Relaxed structures from a DFT study of Sn on Pd's site at the 1/2⟨110⟩ edge dislocation in Pd (Fm-3m)

They can include metastable forms and reference structures, such as a clean host or a free molecule. Learned potentials proposed many of the starting structures, and made any amorphous part.

The defect in the dipole's cell (Pd743Sn), relaxed in PBEsol with the first 502 atoms held:
744
Lattice="42.7653 0 0 0.0709 26.8455 2.3746 0 0 9.4982" pbc="T T T"
Pd 17.099 1.223 0.717
Pd 42.672 1.163 0.729
Pd 2.759 1.301 0.702
Pd 5.615 1.403 0.681
Pd 8.49 1.445 0.675
Pd 11.375 1.429 0.677
Pd 14.242 1.353 0.69
Pd 28.56 7.422 0.691
Pd 31.296 7.415 0.692
Pd 34.032 7.45 0.688
Pd 25.825 7.469 0.686
Pd 36.768 7.527 0.678
Pd 23.094 7.56 0.677
Pd 17.703 7.836 0.699
Pd 2.09 7.926 0.721
Pd 34.149 0.783 0.792
Pd 36.985 0.884 0.775
Pd 39.826 1.018 0.753
Pd 15.075 7.994 0.783
Pd 4.701 8.055 0.832
Pd 12.482 8.064 0.921
Pd 9.889 8.043 1.013
Pd 7.291 8.064 0.969
Pd 1.243 3.424 1.444
Pd 15.761 3.484 1.424
Pd 4.111 3.552 1.403
Pd 7.01 3.616 1.367
Pd 9.948 3.619 1.358
Pd 12.875 3.589 1.381
Pd 29.904 2.946 1.537
Pd 27.099 2.981 1.532
Pd 32.707 2.965 1.535
Pd 35.514 3.035 1.523
Pd 24.288 3.066 1.517
Pd 38.33 3.146 1.502
Pd 21.464 3.19 1.493
Pd 18.623 3.336 1.463
Pd 41.16 3.28 1.475
Pd 32.646 9.678 1.485
Pd 35.349 9.732 1.488
Pd 38.043 9.832 1.492
Pd 19.187 10.027 1.525
Pd 40.721 9.968 1.505
Pd 0.616 10.122 1.538
Pd 16.535 10.191 1.566
Pd 3.267 10.27 1.586
Pd 5.924 10.349 1.65
Pd 13.882 10.313 1.624
Pd 37.923 16.639 1.573
Pd 40.577 16.795 1.613
Pd 0.483 16.94 1.633
Pd 3.171 17.056 1.639
Pd 5.872 17.128 1.643
Pd 11.281 17.143 1.644
Pd 13.982 17.092 1.639
Pd 8.577 17.154 1.645
Pd 11.226 10.348 1.686
Pd 8.577 10.352 1.699
Pd 8.475 5.786 1.98
Pd 11.438 5.781 2
Pd 14.426 5.729 2.107
Pd 5.493 5.775 2.059
Pd 39.642 5.413 2.242
Pd 20.17 5.457 2.229
Pd 42.453 5.544 2.21
Pd 17.334 5.599 2.187
Pd 2.546 5.68 2.16
Pd 25.754 5.236 2.28
Pd 28.529 5.183 2.29
Pd 31.3 5.176 2.292
Pd 34.073 5.216 2.284
Pd 22.97 5.331 2.259
Pd 36.852 5.298 2.267
Pd 36.66 12.037 2.307
Pd 39.332 12.167 2.324
Pd 41.996 12.32 2.348
Pd 4.317 26.004 2.342
Pd 12.827 26.043 2.337
Pd 7.152 26.075 2.332
Pd 9.99 26.089 2.332
Pd 1.894 12.47 2.375
Pd 15.253 12.525 2.39
Pd 4.564 12.58 2.404
Pd 7.238 12.622 2.434
Pd 9.909 12.623 2.443
Pd 12.581 12.602 2.422
Pd 39.099 18.989 2.442
Pd 4.473 19.346 2.444
Pd 7.209 19.397 2.438
Pd 9.945 19.406 2.438
Pd 12.681 19.374 2.441
Pd 35.701 25.475 2.435
Pd 38.553 25.603 2.409
Pd 41.402 25.748 2.385
Pd 1.48 25.888 2.362
Pd 15.665 25.943 2.352
Pd 41.786 19.131 2.461
Pd 1.74 19.254 2.455
Pd 9.933 1.444 3.05
Pd 21.734 7.62 3.048
Pd 38.132 7.58 3.047
Pd 40.849 7.706 3.042
Pd 38.405 0.949 3.139
Pd 18.526 1.148 3.105
Pd 41.248 1.09 3.115
Pd 1.333 1.235 3.09
Pd 15.671 1.293 3.078
Pd 4.186 1.359 3.065
Pd 7.05 1.432 3.051
Pd 12.811 1.399 3.056
Pd 27.192 7.44 3.064
Pd 29.928 7.414 3.066
Pd 32.664 7.428 3.065
Pd 24.458 7.51 3.056
Pd 35.4 7.484 3.058
Pd 0.767 7.849 3.065
Pd 19.036 7.759 3.056
Pd 16.382 7.917 3.107
Pd 3.401 8 3.143
Pd 37.971 14.367 3.131
Pd 32.732 0.751 3.17
Pd 35.567 0.828 3.159
Pd 13.777 8.047 3.224
Pd 40.634 14.519 3.158
Pd 0.533 14.671 3.181
Pd 3.207 14.797 3.197
Pd 13.942 14.833 3.203
Pd 5.89 14.87 3.212
Pd 8.575 14.893 3.223
Pd 11.259 14.882 3.219
Pd 3.027 21.535 3.233
Pd 5.805 21.612 3.218
Pd 8.577 21.646 3.212
Pd 11.348 21.633 3.215
Pd 14.124 21.575 3.226
Pd 5.997 8.076 3.279
Pd 37.345 21.156 3.336
Pd 40.196 21.293 3.289
Pd 0.238 21.423 3.258
Pd 8.589 8.047 3.383
Pd 11.187 8.053 3.356
Pd 8.476 3.621 3.733
Pd 11.417 3.611 3.74
Pd 17.194 3.412 3.819
Pd 42.581 3.352 3.835
Pd 2.674 3.493 3.799
Pd 14.322 3.546 3.776
Pd 5.555 3.595 3.758
Pd 31.305 2.949 3.912
Pd 25.695 3.018 3.901
Pd 28.502 2.957 3.91
Pd 34.11 2.994 3.905
Pd 22.878 3.124 3.88
Pd 36.921 3.086 3.888
Pd 39.743 3.211 3.863
Pd 20.046 3.261 3.853
Pd 33.998 9.699 3.861
Pd 36.698 9.776 3.864
Pd 39.384 9.897 3.871
Pd 42.053 10.044 3.894
Pd 17.86 10.109 3.918
Pd 1.941 10.2 3.935
Pd 4.595 10.321 3.991
Pd 12.553 10.34 4.032
Pd 15.209 10.262 3.968
Pd 39.249 16.718 3.97
Pd 41.91 16.87 4
Pd 1.825 17.003 4.012
Pd 4.52 17.098 4.015
Pd 7.224 17.146 4.019
Pd 12.632 17.124 4.016
Pd 9.929 17.153 4.02
Pd 41.49 23.557 4.024
Pd 1.553 23.69 3.998
Pd 15.594 23.741 3.99
Pd 4.367 23.796 3.978
Pd 12.782 23.831 3.973
Pd 7.174 23.86 3.968
Pd 9.977 23.872 3.967
Pd 9.901 10.349 4.076
Pd 7.252 10.355 4.055
Pd 38.644 23.414 4.054
Pd 6.989 5.788 4.382
Pd 9.954 5.783 4.352
Pd 12.933 5.767 4.423
Pd 4.006 5.738 4.491
Pd 15.892 5.67 4.529
Pd 24.363 5.279 4.645
Pd 21.572 5.391 4.62
Pd 38.245 5.352 4.63
Pd 18.758 5.527 4.585
Pd 41.043 5.477 4.601
Pd 1.108 5.613 4.563
Pd 27.142 5.204 4.661
Pd 29.914 5.174 4.666
Pd 32.686 5.19 4.664
Pd 35.461 5.252 4.652
Pd 35.319 11.989 4.675
Pd 37.998 12.097 4.69
Pd 40.665 12.242 4.71
Pd 0.562 12.397 4.736
Pd 42.824 25.82 4.747
Pd 17.086 25.878 4.738
Pd 2.899 25.951 4.726
Pd 5.735 26.046 4.71
Pd 14.246 25.999 4.718
Pd 8.571 26.089 4.706
Pd 11.409 26.073 4.708
Pd 3.228 12.533 4.763
Pd 16.587 12.46 4.75
Pd 5.901 12.609 4.794
Pd 8.574 12.625 4.817
Pd 11.244 12.617 4.81
Pd 13.917 12.572 4.78
Pd 37.772 18.913 4.79
Pd 40.437 19.062 4.831
Pd 0.378 19.195 4.834
Pd 3.105 19.305 4.824
Pd 14.048 19.342 4.819
Pd 5.841 19.377 4.815
Pd 8.577 19.406 4.812
Pd 11.313 19.395 4.813
Pd 37.128 25.535 4.797
Pd 39.978 25.675 4.771
Pd 5.615 1.403 5.43
Pd 8.49 1.445 5.424
Pd 11.375 1.429 5.426
Pd 14.242 1.353 5.44
Pd 28.56 7.422 5.44
Pd 31.296 7.415 5.441
Pd 34.032 7.45 5.437
Pd 25.825 7.469 5.435
Pd 36.768 7.527 5.427
Pd 23.094 7.56 5.426
Pd 39.493 7.641 5.417
Pd 20.381 7.686 5.423
Pd 17.703 7.836 5.448
Pd 42.196 7.776 5.423
Pd 34.149 0.783 5.541
Pd 36.985 0.884 5.524
Pd 39.826 1.018 5.502
Pd 17.099 1.223 5.466
Pd 42.672 1.163 5.478
Pd 2.759 1.301 5.452
Pd 2.09 7.926 5.47
Pd 15.075 7.994 5.532
Pd 36.638 14.301 5.492
Pd 39.303 14.441 5.519
Pd 41.965 14.597 5.545
Pd 4.701 8.055 5.581
Pd 1.869 14.739 5.564
Pd 4.548 14.841 5.579
Pd 15.282 14.788 5.569
Pd 7.233 14.886 5.593
Pd 9.917 14.891 5.597
Pd 12.601 14.864 5.586
Pd 41.603 21.359 5.647
Pd 1.634 21.482 5.619
Pd 4.417 21.579 5.599
Pd 7.191 21.635 5.588
Pd 9.963 21.645 5.587
Pd 12.735 21.609 5.594
Pd 7.291 8.064 5.718
Pd 12.482 8.064 5.67
Pd 38.778 21.224 5.683
Pd 9.889 8.043 5.763
Pd 7.01 3.616 6.116
Pd 9.948 3.619 6.107
Pd 12.875 3.589 6.13
Pd 21.464 3.19 6.242
Pd 18.623 3.336 6.212
Pd 41.16 3.28 6.225
Pd 1.243 3.424 6.193
Pd 15.761 3.484 6.173
Pd 4.111 3.552 6.153
Pd 32.646 9.678 6.234
Pd 35.349 9.732 6.237
Pd 38.043 9.832 6.241
Pd 29.904 2.946 6.286
Pd 27.099 2.981 6.281
Pd 32.707 2.965 6.284
Pd 35.514 3.035 6.272
Pd 24.288 3.066 6.266
Pd 38.33 3.146 6.251
Pd 19.187 10.027 6.274
Pd 40.721 9.968 6.254
Pd 0.616 10.122 6.287
Pd 16.535 10.191 6.316
Pd 3.267 10.27 6.336
Pd 37.923 16.639 6.322
Pd 5.771 23.834 6.346
Pd 8.575 23.873 6.341
Pd 11.379 23.858 6.343
Pd 5.924 10.349 6.399
Pd 11.226 10.348 6.435
Pd 13.882 10.313 6.373
Pd 8.577 10.352 6.448
Pd 40.577 16.795 6.362
Pd 0.483 16.94 6.382
Pd 3.171 17.056 6.388
Pd 5.872 17.128 6.392
Pd 11.281 17.143 6.393
Pd 13.982 17.092 6.388
Pd 8.577 17.154 6.395
Pd 37.213 23.344 6.448
Pd 40.069 23.486 6.413
Pd 0.141 23.626 6.385
Pd 2.961 23.748 6.362
Pd 14.187 23.792 6.355
Pd 8.475 5.786 6.729
Pd 11.438 5.781 6.749
Pd 5.493 5.775 6.808
Pd 17.334 5.599 6.937
Pd 2.546 5.68 6.909
Pd 14.426 5.729 6.856
Pd 25.754 5.236 7.029
Pd 28.529 5.183 7.039
Pd 31.3 5.176 7.041
Pd 34.073 5.216 7.034
Pd 22.97 5.331 7.008
Pd 36.852 5.298 7.016
Pd 39.642 5.413 6.991
Pd 20.17 5.457 6.978
Pd 42.453 5.544 6.959
Pd 36.66 12.037 7.057
Pd 39.332 12.167 7.073
Pd 41.996 12.32 7.097
Pd 1.894 12.47 7.124
Pd 15.253 12.525 7.139
Pd 41.402 25.748 7.134
Pd 1.48 25.888 7.111
Pd 15.665 25.943 7.102
Pd 4.317 26.004 7.091
Pd 12.827 26.043 7.086
Pd 7.152 26.075 7.082
Pd 9.99 26.089 7.081
Pd 4.564 12.58 7.153
Pd 7.238 12.622 7.183
Pd 9.909 12.623 7.192
Pd 12.581 12.602 7.171
Pd 39.099 18.989 7.191
Pd 41.786 19.131 7.21
Pd 1.74 19.254 7.204
Pd 4.473 19.346 7.193
Pd 7.209 19.397 7.187
Pd 9.945 19.406 7.187
Pd 12.681 19.374 7.19
Pd 35.701 25.475 7.185
Pd 38.553 25.603 7.159
Pd 1.333 1.235 7.839
Pd 15.671 1.293 7.827
Pd 4.186 1.359 7.814
Pd 7.05 1.432 7.799
Pd 9.933 1.444 7.799
Pd 12.811 1.399 7.805
Pd 27.192 7.44 7.813
Pd 29.928 7.414 7.815
Pd 32.664 7.428 7.814
Pd 24.458 7.51 7.805
Pd 35.4 7.484 7.807
Pd 21.734 7.62 7.797
Pd 38.132 7.58 7.796
Pd 40.849 7.706 7.791
Pd 0.767 7.849 7.814
Pd 19.036 7.759 7.804
Pd 32.732 0.751 7.919
Pd 35.567 0.828 7.908
Pd 38.405 0.949 7.887
Pd 18.526 1.148 7.854
Pd 41.248 1.09 7.864
Pd 16.382 7.917 7.856
Pd 3.401 8 7.892
Pd 37.971 14.367 7.88
Pd 40.634 14.519 7.907
Pd 0.533 14.671 7.93
Pd 3.207 14.797 7.946
Pd 13.777 8.047 7.973
Pd 5.997 8.076 8.028
Pd 13.942 14.833 7.953
Pd 5.89 14.87 7.961
Pd 8.575 14.893 7.972
Pd 11.259 14.883 7.968
Pd 40.196 21.293 8.038
Pd 0.238 21.423 8.007
Pd 3.027 21.535 7.982
Pd 5.805 21.612 7.967
Pd 8.577 21.646 7.961
Pd 11.348 21.633 7.964
Pd 14.124 21.575 7.975
Pd 8.589 8.047 8.132
Pd 11.187 8.053 8.105
Pd 37.345 21.156 8.085
Pd 2.674 3.493 8.548
Pd 14.322 3.546 8.525
Pd 5.555 3.595 8.507
Pd 8.476 3.621 8.482
Pd 11.417 3.611 8.489
Pd 22.878 3.124 8.629
Pd 36.921 3.086 8.637
Pd 39.743 3.211 8.612
Pd 20.046 3.261 8.602
Pd 17.194 3.412 8.568
Pd 42.581 3.352 8.584
Pd 33.998 9.699 8.61
Pd 36.698 9.776 8.613
Pd 39.384 9.897 8.62
Pd 42.053 10.044 8.642
Pd 31.305 2.949 8.66
Pd 25.695 3.018 8.65
Pd 28.502 2.957 8.659
Pd 34.11 2.994 8.654
Pd 17.86 10.109 8.667
Pd 1.941 10.2 8.684
Pd 4.595 10.321 8.74
Pd 15.209 10.262 8.717
Pd 39.249 16.718 8.719
Pd 41.91 16.87 8.749
Pd 1.553 23.69 8.748
Pd 15.594 23.741 8.739
Pd 4.367 23.796 8.727
Pd 12.782 23.831 8.722
Pd 7.174 23.86 8.717
Pd 9.977 23.872 8.716
Pd 9.901 10.349 8.825
Pd 12.553 10.34 8.781
Pd 7.252 10.355 8.804
Pd 1.825 17.003 8.761
Pd 4.52 17.098 8.764
Pd 7.224 17.146 8.768
Pd 12.632 17.124 8.765
Pd 9.929 17.153 8.769
Pd 38.644 23.414 8.804
Pd 41.49 23.557 8.773
Pd 6.989 5.788 9.131
Pd 9.954 5.783 9.101
Pd 4.006 5.738 9.24
Pd 12.933 5.767 9.172
Pd 18.758 5.527 9.334
Pd 1.108 5.613 9.312
Pd 15.892 5.67 9.278
Pd 27.142 5.204 9.41
Pd 29.914 5.174 9.415
Pd 32.686 5.19 9.413
Pd 24.363 5.279 9.394
Pd 35.461 5.252 9.401
Pd 21.572 5.391 9.368
Pd 38.245 5.352 9.379
Pd 41.043 5.477 9.35
Pd 35.319 11.989 9.424
Pd 37.998 12.097 9.438
Pd 40.665 12.242 9.459
Pd 0.562 12.397 9.485
Pd 3.228 12.533 9.512
Pd 16.587 12.46 9.499
Pd 5.901 12.609 9.543
Pd 13.917 12.572 9.529
Pd 37.772 18.913 9.539
Pd 37.128 25.535 9.546
Pd 39.978 25.675 9.52
Pd 42.824 25.82 9.496
Pd 17.086 25.878 9.487
Pd 2.899 25.951 9.474
Pd 5.735 26.046 9.459
Pd 14.246 25.999 9.467
Pd 8.571 26.089 9.455
Pd 11.409 26.073 9.457
Pd 8.574 12.625 9.566
Pd 11.244 12.617 9.559
Pd 40.437 19.062 9.58
Pd 0.378 19.195 9.583
Pd 3.105 19.305 9.573
Pd 14.048 19.342 9.568
Pd 5.841 19.377 9.564
Pd 8.577 19.406 9.561
Pd 11.313 19.395 9.562
Pd 39.493 7.641 10.166
Pd 20.381 7.686 10.172
Pd 42.196 7.776 10.172
Pd 36.638 14.301 10.241
Pd 39.303 14.441 10.268
Pd 41.965 14.597 10.294
Pd 1.869 14.739 10.313
Pd 4.548 14.841 10.328
Pd 15.282 14.788 10.318
Pd 7.233 14.886 10.342
Pd 9.917 14.891 10.346
Pd 12.601 14.864 10.335
Pd 4.417 21.579 10.348
Pd 7.191 21.635 10.337
Pd 9.963 21.645 10.336
Pd 12.735 21.609 10.343
Pd 38.778 21.224 10.432
Pd 41.603 21.359 10.396
Pd 1.634 21.482 10.368
Pd 0.141 23.626 11.134
Pd 2.961 23.748 11.111
Pd 5.771 23.834 11.095
Pd 14.187 23.792 11.104
Pd 8.575 23.873 11.09
Pd 11.379 23.858 11.092
Pd 37.213 23.344 11.197
Pd 40.069 23.486 11.162
Pd 19.951 1.073 0.743
Pd 28.477 0.745 0.793
Pd 31.317 0.736 0.797
Pd 25.639 0.811 0.785
Pd 22.798 0.928 0.767
Pd 27.238 9.689 1.489
Pd 29.942 9.665 1.484
Pd 24.539 9.758 1.494
Pd 21.853 9.873 1.502
Pd 24.644 16.53 1.524
Pd 27.315 16.468 1.46
Pd 32.615 16.464 1.456
Pd 35.272 16.508 1.519
Pd 21.994 16.688 1.577
Pd 19.338 16.851 1.611
Pd 16.668 16.992 1.629
Pd 28.667 18.78 2.124
Pd 31.279 18.767 2.128
Pd 33.87 18.746 2.242
Sn 26.063 18.783 2.239
Pd 28.609 11.933 2.285
Pd 31.293 11.928 2.282
Pd 25.925 11.976 2.301
Pd 33.978 11.957 2.293
Pd 23.246 12.07 2.317
Pd 20.578 12.219 2.334
Pd 17.918 12.383 2.361
Pd 36.463 18.836 2.372
Pd 23.461 18.887 2.378
Pd 20.807 19.041 2.437
Pd 15.408 19.299 2.448
Pd 27.081 25.418 2.444
Pd 24.217 25.515 2.424
Pd 21.36 25.656 2.401
Pd 18.509 25.805 2.375
Pd 18.119 19.185 2.453
Pd 29.967 25.384 2.452
Pd 32.844 25.396 2.453
Pd 21.375 0.998 3.131
Pd 27.286 14.21 3.08
Pd 29.958 14.196 3.06
Pd 32.628 14.2 3.072
Pd 35.303 14.249 3.103
Pd 24.61 14.274 3.112
Pd 21.944 14.412 3.136
Pd 29.897 0.733 3.171
Pd 27.058 0.771 3.164
Pd 24.22 0.864 3.152
Pd 19.283 14.577 3.161
Pd 16.618 14.727 3.184
Pd 16.907 21.476 3.249
Pd 22.553 21.209 3.324
Pd 19.71 21.346 3.278
Pd 25.499 21.088 3.429
Pd 34.416 21.052 3.43
Pd 31.435 21.035 3.518
Pd 28.496 21.057 3.523
Pd 28.641 16.471 3.815
Pd 31.289 16.467 3.808
Pd 25.888 9.717 3.866
Pd 28.589 9.674 3.86
Pd 31.294 9.668 3.859
Pd 23.194 9.81 3.872
Pd 20.517 9.948 3.885
Pd 25.979 16.486 3.879
Pd 33.943 16.475 3.861
Pd 23.316 16.601 3.93
Pd 36.599 16.565 3.923
Pd 20.666 16.77 3.97
Pd 18.005 16.926 3.997
Pd 15.326 17.048 4.009
Pd 21.262 23.468 4.045
Pd 18.419 23.614 4.015
Pd 27.03 23.236 4.123
Pd 29.967 23.212 4.148
Pd 32.893 23.208 4.134
Pd 24.123 23.329 4.078
Pd 35.781 23.281 4.095
Pd 29.97 18.778 4.482
Pd 32.568 18.752 4.547
Pd 27.365 18.766 4.554
Pd 27.267 11.949 4.668
Pd 29.95 11.929 4.656
Pd 32.635 11.937 4.661
Pd 24.585 12.014 4.684
Pd 21.911 12.142 4.699
Pd 19.248 12.302 4.721
Pd 24.75 18.801 4.715
Pd 35.159 18.775 4.687
Pd 22.135 18.962 4.782
Pd 19.472 19.117 4.824
Pd 16.769 19.247 4.827
Pd 28.522 25.394 4.823
Pd 31.408 25.382 4.829
Pd 34.276 25.427 4.821
Pd 25.645 25.458 4.81
Pd 22.784 25.585 4.789
Pd 19.933 25.731 4.763
Pd 28.621 14.202 5.442
Pd 31.292 14.196 5.437
Pd 28.476 0.744 5.542
Pd 31.316 0.735 5.546
Pd 25.639 0.811 5.534
Pd 22.799 0.927 5.516
Pd 19.952 1.072 5.493
Pd 25.947 14.229 5.477
Pd 33.965 14.217 5.462
Pd 23.276 14.336 5.5
Pd 20.614 14.495 5.524
Pd 17.952 14.656 5.548
Pd 18.306 21.415 5.637
Pd 15.514 21.53 5.611
Pd 24.003 21.137 5.735
Pd 35.893 21.094 5.75
Pd 21.125 21.275 5.672
Pd 29.964 21.039 5.9
Pd 32.921 21.033 5.859
Pd 26.995 21.058 5.855
Pd 27.238 9.689 6.237
Pd 29.942 9.666 6.232
Pd 24.539 9.757 6.243
Pd 27.311 16.478 6.214
Pd 29.965 16.471 6.176
Pd 32.614 16.465 6.205
Pd 21.853 9.874 6.251
Pd 24.648 16.535 6.278
Pd 35.271 16.508 6.268
Pd 21.995 16.687 6.325
Pd 19.341 16.852 6.36
Pd 16.67 16.993 6.379
Pd 22.694 23.392 6.435
Pd 19.839 23.541 6.404
Pd 17.005 23.682 6.376
Pd 28.493 23.214 6.509
Pd 31.431 23.203 6.52
Pd 34.34 23.233 6.491
Pd 25.571 23.266 6.471
Pd 28.675 18.772 6.877
Pd 31.273 18.768 6.875
Pd 28.609 11.933 7.034
Pd 31.294 11.928 7.03
Pd 33.978 11.956 7.042
Pd 33.863 18.745 6.99
Pd 26.068 18.768 6.991
Pd 25.925 11.971 7.053
Pd 23.246 12.072 7.066
Pd 20.578 12.219 7.083
Pd 17.917 12.384 7.109
Pd 36.461 18.836 7.121
Pd 23.452 18.878 7.119
Pd 18.509 25.806 7.125
Pd 20.815 19.042 7.188
Pd 18.128 19.186 7.203
Pd 15.41 19.3 7.197
Pd 27.08 25.417 7.189
Pd 29.963 25.379 7.2
Pd 32.844 25.396 7.203
Pd 24.216 25.514 7.174
Pd 21.36 25.654 7.15
Pd 27.286 14.209 7.83
Pd 29.959 14.193 7.809
Pd 32.629 14.2 7.821
Pd 29.896 0.732 7.919
Pd 27.058 0.771 7.914
Pd 24.22 0.864 7.901
Pd 21.377 0.998 7.879
Pd 35.303 14.249 7.852
Pd 24.61 14.276 7.863
Pd 21.943 14.411 7.886
Pd 19.283 14.578 7.91
Pd 16.618 14.728 7.933
Pd 19.712 21.347 8.028
Pd 16.908 21.476 7.998
Pd 22.555 21.202 8.07
Pd 25.487 21.087 8.153
Pd 34.414 21.05 8.179
Pd 28.487 21.045 8.253
Pd 31.436 21.033 8.267
Pd 25.887 9.717 8.615
Pd 28.589 9.671 8.609
Pd 31.294 9.666 8.607
Pd 23.194 9.809 8.62
Pd 20.517 9.946 8.634
Pd 25.981 16.494 8.612
Pd 28.642 16.466 8.56
Pd 31.289 16.466 8.558
Pd 33.943 16.475 8.61
Pd 23.321 16.606 8.677
Pd 36.599 16.565 8.671
Pd 20.671 16.771 8.72
Pd 18.008 16.926 8.745
Pd 15.327 17.048 8.757
Pd 24.132 23.325 8.827
Pd 35.78 23.281 8.844
Pd 21.266 23.466 8.793
Pd 18.42 23.614 8.764
Pd 27.026 23.232 8.865
Pd 29.959 23.206 8.893
Pd 32.89 23.208 8.884
Pd 29.976 18.776 9.238
Pd 27.378 18.759 9.271
Pd 32.572 18.75 9.298
Pd 27.268 11.946 9.416
Pd 29.953 11.921 9.403
Pd 32.636 11.936 9.409
Pd 24.584 12.014 9.433
Pd 21.908 12.135 9.447
Pd 24.769 18.815 9.429
Pd 35.16 18.774 9.435
Pd 19.247 12.301 9.47
Pd 22.146 18.962 9.539
Pd 22.789 25.582 9.536
Pd 19.935 25.73 9.512
Pd 19.477 19.117 9.575
Pd 16.771 19.247 9.575
Pd 28.519 25.39 9.571
Pd 31.405 25.38 9.577
Pd 34.275 25.427 9.57
Pd 25.648 25.458 9.559
Pd 25.948 14.234 10.219
Pd 28.627 14.19 10.188
Pd 31.294 14.192 10.186
Pd 33.966 14.216 10.211
Pd 23.271 14.329 10.246
Pd 20.612 14.493 10.272
Pd 17.952 14.656 10.297
Pd 21.128 21.275 10.422
Pd 18.306 21.414 10.386
Pd 15.514 21.53 10.359
Pd 35.894 21.093 10.499
Pd 23.999 21.154 10.473
Pd 29.963 21.043 10.646
Pd 32.92 21.032 10.609
Pd 27.014 21.061 10.588
Pd 29.964 16.468 10.926
Pd 17.005 23.681 11.125
Pd 34.34 23.233 11.24
Pd 25.578 23.266 11.226
Pd 22.693 23.397 11.185
Pd 19.839 23.541 11.152
Pd 28.496 23.221 11.266
Pd 31.43 23.204 11.268
